DFT results

Task: estimate the PBEsol on rescaled r2SCAN geometries result for interstitial O in Ta4N5 (space group I4/m, tetragonal) (lowest-energy site, O coordinated by 3 Ta and 4 N, relative to gas-phase O2) (remark: not checked against measurements).
Answer: dissolution energy neglecting zero-point vibrations 1.08 eV and dissolution energy with r2SCAN zero-point correction 1.15 eV

Task: estimate the DFT (r2SCAN) result for a substitutional Ca impurity at the Ni site in Ni3Si (space group Pm-3m, cubic) (Δμ_i ≤ 0 and vacancy E_f ≥ 0 as the only bounds on the rich limits, no limits from other compounds) (remark: not checked against measurements).
Answer: defect formation energy of dissolved Ca, Ni-rich chemical potentials, bulk Ca reference 3.28 eV and defect formation energy of dissolved Ca, Si-rich chemical potentials, bulk Ca reference 2.70 eV

Q: What does PBEsol on rescaled r2SCAN geometries give for one He atom captured by the Ti monovacancy in Ti2N (space group P42/mnm, tetragonal) (He coordinated by 3 N, vacancy formation energy included, He referenced to He gas and removed Ti to elemental Ti) (remark: not checked against measurements)?
A: The dissolution energy neglecting zero-point vibrations is 5.23 eV and the dissolution energy with r2SCAN zero-point correction is 5.32 eV.

Task: estimate the PBEsol on rescaled r2SCAN geometries result for S trapped at a vacancy of Si in Ni2Si (space group Pnma) (S next to 9 Ni, including the vacancy's formation, S taken from S2 gas, removed Si referred to the pure element) (remark: not checked against measurements).
Answer: dissolution energy neglecting zero-point vibrations 1.07 eV and dissolution energy with r2SCAN zero-point correction 1.10 eV

Task: estimate the PBE0-D3(BJ) on r2SCAN+rVV10 geometries result for one N2 molecule in amorphous phase of TiO2 (lowest-energy solute site in one amorphous cell, centred 1.77 Å from the nearest atom of the solute-free host, minimum solute–host separation r(N–O) = 2.40 Å) (remark: not checked against measurements; a learned potential made the glass; bonds of the glass change).
Answer: gas insertion energy E_ins (w.r.t. the free gas, negative for binding) 0.79 eV

Task: estimate the DFT (r2SCAN) result for interstitial Ni in RhSi (space group Pnma, orthorhombic) (remark: not checked against measurements).
Answer: E_sol(Ni) vs. bulk Ni 1.30 eV

Task: estimate the PBEsol on r2SCAN geometries result for Zn on Nb's site in Nb4N3 (space group I4/mmm) (the lowest of the inequivalent sites) (remark: not checked against measurements).
Answer: dissolution energy of Zn with elemental bulk Zn and Nb as reference states 2.44 eV

Task: estimate the DFT (r2SCAN) result for one Cl atom captured by the C monovacancy in Ti2CN (space group I41/amd, tetragonal) (Cl coordinated by 6 Ti, 5 N and 7 C, one N atom moved onto a site of C, vacancy formation energy included, Cl referenced to Cl2 gas, removed C referenced to elemental C) (remark: not checked against measurements).
Answer: dissolution energy neglecting zero-point vibrations 1.77 eV and ZPE-corrected solution energy 1.82 eV

Q: What does RPBE on r2SCAN geometries give for a substitutional Be impurity at the C site in W2C (space group P-31m, trigonal) (lowest-energy inequivalent site) (remark: not checked against measurements)?
A: The dissolution energy of Be with bulk Be and diamond as reference states is 1.57 eV.

Task: estimate the PBEsol on rescaled r2SCAN geometries result for interstitial N in Ta2C (space group P-3m1) (most stable site, N next to 6 Ta and 2 C, N taken from N2 gas) (remark: not checked against measurements).
Answer: dissolution energy neglecting zero-point vibrations -1.65 eV and dissolution energy with r2SCAN zero-point correction -1.62 eV

Task: estimate the RPBE on rescaled r2SCAN geometries result for one Br atom captured by the Ti monovacancy in AlTi (space group P4/mmm, tetragonal) (Br adjacent to 4 Ti and 8 Al, including the cost of creating the Ti vacancy, relative to gas-phase Br2 and pure titanium) (remark: not checked against measurements; run without spin, though r2SCAN would give the crystal moments).
Answer: dissolution energy neglecting zero-point vibrations 2.38 eV and dissolution energy with r2SCAN zero-point correction 2.39 eV

Task: estimate the PBEsol on r2SCAN geometries result for Na on Ta's site in TaN (space group P-6m2) (rich limits set by the pure elements or spontaneous vacancies, ignoring other compounds) (remark: not checked against measurements; a structure wasn't relaxed in its final electronic state).
Answer: defect formation energy of dissolved Na, Ta-rich chemical potentials, bulk Na reference 3.98 eV and defect formation energy of dissolved Na, N-rich chemical potentials, bulk Na reference 1.32 eV

Task: estimate the PBEsol on r2SCAN geometries result for a substitutional vanadium impurity at the Ti site in TiSi2 (space group Fddd, orthorhombic) (remark: not checked against measurements).
Answer: dissolution energy of V with elemental bulk V and Ti as reference states 0.30 eV

Task: estimate the PBEsol on r2SCAN geometries result for strontium interstitial in amorphous Si2N2O (charge state +1, E_F at midgap, averaged over the lowest-energy site of each cell) (remark: not checked against measurements; a learned potential made the glass; charge or spin leaves the guest in some cells; the guest binds to a flaw of the glass in some cells; this method may prefer other sites).
Answer: E_sol vs. bulk Sr -1.65 eV and incorporation energy relative to an isolated Sr atom -3.46 eV

Task: estimate the DFT (r2SCAN) result for one Br atom captured by the Zr monovacancy in ZrN (space group Fm-3m, cubic) (Br with 6 N and 4 Zr neighbors, incl. vacancy formation, μ_Br from HBr with H2 released, μ_Zr from pure Zr) (remark: not checked against measurements).
Answer: dissolution energy neglecting zero-point vibrations 7.36 eV and ZPE-corrected solution energy 7.37 eV

Q: What does rev-vdW-DF2 on r2SCAN+rVV10 geometries give for one H2O molecule in amorphous phase of ZrSiO4 (lowest-energy solute site in one amorphous cell, centred 2.28 Å from the nearest atom of the solute-free host, minimum solute–host separation r(H–O) = 1.59 Å) (remark: not checked against measurements; a learned potential made the glass; bonds of the glass change; for the intact gas, which may also react with the glass)?
A: The gas insertion energy E_ins (w.r.t. the free gas, negative for binding) is -0.88 eV.

Task: estimate the DFT (r2SCAN) result for a substitutional Na impurity at the W site in WN (space group Pm-3m, cubic) (Δμ_i ≤ 0 and vacancy E_f ≥ 0 as the only bounds on the rich limits, no limits from other compounds) (remark: not checked against measurements).
Answer: defect formation energy of dissolved Na, W-rich chemical potentials, bulk Na reference 3.48 eV and defect formation energy of dissolved Na, N-rich chemical potentials, bulk Na reference 2.52 eV

Q: What does PBEsol on r2SCAN geometries give for a substitutional Pd impurity at the Hf site in HfN (space group Fm-3m, cubic) (remark: not checked against measurements)?
A: The dissolution energy of Pd with elemental bulk Pd and Hf as reference states is 4.17 eV.

Task: estimate the DFT (r2SCAN) result for interstitial Ir in NiSi (space group Pnma) (remark: not checked against measurements; it pushes an atom of Ni off its site).
Answer: E_sol(Ir) vs. bulk Ir 0.18 eV

Q: What does PBEsol on r2SCAN geometries give for interstitial Li in Mo3Si (space group Pm-3n, cubic) (remark: not checked against measurements)?
A: The E_sol(Li) vs. bulk Li is 5.17 eV.

Q: What does rev-vdW-DF2 on r2SCAN+rVV10 geometries give for one H2 molecule in amorphous phase of Hf2Si2O5N2 (lowest-energy solute site in one amorphous cell, centred 2.58 Å from the nearest atom of the solute-free host, minimum solute–host separation r(H–O) = 2.39 Å) (remark: not checked against measurements; a learned potential made the glass)?
A: The gas insertion energy E_ins (w.r.t. the free gas, negative for binding) is 0.03 eV.

Q: What does PBEsol on r2SCAN geometries give for Os on Zr's site in ZrSi2 (space group Cmcm) (remark: not checked against measurements)?
A: The dissolution energy of Os with elemental bulk Os and Zr as reference states is 3.50 eV.

Q: What does r2SCAN+rVV10 on rescaled r2SCAN geometries give for one Br atom captured by the Si monovacancy in TiSi (space group Pnma, orthorhombic) (Br with 5 Ti and 2 Si neighbors, incl. vacancy formation, μ_Br from HBr with H2 released, μ_Si from pure Si) (remark: not checked against measurements)?
A: The dissolution energy neglecting zero-point vibrations is 3.31 eV and the dissolution energy with r2SCAN zero-point correction is 3.32 eV.

Task: estimate the optB86b-vdW on r2SCAN geometries result for Ca on Si's site in IrSi (space group Pnma) (rich limits set by the pure elements or spontaneous vacancies, ignoring other compounds) (remark: not checked against measurements; may not be converged with the cell's size).
Answer: defect formation energy of dissolved Ca, Ir-rich chemical potentials, bulk Ca reference 1.12 eV and defect formation energy of dissolved Ca, Si-rich chemical potentials, bulk Ca reference 2.42 eV

Q: What does PBEsol on r2SCAN geometries give for a substitutional Sc impurity at the Si site in CoSi2 (space group Fm-3m, cubic) (remark: not checked against measurements)?
A: The dissolution energy of Sc with elemental bulk Sc and Si as reference states is 0.71 eV.

Q: What does r2SCAN+rVV10 on r2SCAN geometries give for indium interstitial in amorphous LaAlO3 (charge state +3, E_F at midgap, averaged over the lowest-energy site of each cell) (remark: not checked against measurements; a learned potential made the glass)?
A: The E_sol vs. bulk In is 0.58 eV and the incorporation energy relative to an isolated In atom is -2.06 eV.

Task: estimate the DFT (r2SCAN) result for an extra Pd atom in amorphous Ti35Al15N50 (relaxed from the largest voids, mean over sites) (remark: not checked against measurements; a learned potential made the glass; the glass settled further at some sites).
Answer: E_sol vs. bulk Pd 0.80 eV

Q: What does DFT (r2SCAN) give for one F atom captured by the Ni monovacancy in NiSi2 (space group Fm-3m, cubic) (F coordinated by 2 Si, one Si_Ni antisite, vacancy formation included, F from HF releasing H2, removed Ni referenced to elemental Ni) (remark: not checked against measurements)?
A: The dissolution energy neglecting zero-point vibrations is 4.10 eV and the ZPE-corrected solution energy is 4.04 eV.

Task: estimate the optB86b-vdW on r2SCAN geometries result for interstitial Mn in IrO2 (space group P42/mnm) (remark: not checked against measurements).
Answer: E_sol(Mn) vs. bulk Mn 1.51 eV

Task: estimate the RPBE on r2SCAN geometries result for a substitutional Si impurity at the Mo site in AlMo3 (space group Pm-3n, cubic) (remark: not checked against measurements).
Answer: dissolution energy of Si with elemental bulk Si and Mo as reference states 0.99 eV